Calculated properties

Nb2PtPd in P4/mmm, #123 | optB88-vdW | V/N: 16 Å^3/atom